Simulation summary

1. diamond cubic Si (space group Fd-3m), Te on Si's site, charge +1, spin 1/2, about Td symmetry, nucleus: Si with 4 Si at 2.36 Å, 4.26 Å from the atom with the most spin, mean of 12 alike: HSE (remark: probably depends on the cell's size; sensitive to the k-mesh; rough, as it's sensitive to the k-mesh; the isotropic part lacks core polarization) weakest principal silicon-29 hyperfine coupling -5.24 MHz, ²⁹Si A-tensor principal component of second-largest magnitude -5.38 MHz, largest-magnitude principal value of the ²⁹Si hyperfine tensor -5.52 MHz